DFT results

Q: What does PBEsol give for PbAl₂ZrO₆ (P4/mmm)?
A: The electron effective mass is 0.68 m_e.

Task: estimate the rev-vdW-DF2 result for LuZn₃PAs₂ (P6̄m2) (-0.5% uniaxial strain parallel to [0001]).
Answer: electron effective mass 0.07 m_e

Task: estimate the PBEsol result for Ca₄PSbO (I4mm) (-0.8% (001) biaxial strain).
Answer: electron effective mass 0.23 m_e

Task: estimate the PBEsol result for MgZnGe2O6 (R3) (-2.4% uniaxial strain along [11-20]).
Answer: electron effective mass 0.28 m_e

Q: What does PBEsol give for LaAgTa2O7 (I-4m2) (-1% uniaxial strain along [110])?
A: The electron effective mass is 0.50 m_e.

Q: What does WC give for MgCd2HgTe4 (Cm) (-2.4% uniaxial strain along [001])?
A: The electron effective mass is 0.07 m_e.

Task: estimate the LDA result for YScGa4N6 (Cm) (+1.6% biaxial strain in the (100) plane).
Answer: electron effective mass 0.42 m_e

Task: estimate the rev-vdW-DF2 result for SnPbO₂ (Cmc2₁).
Answer: electron effective mass 0.28 m_e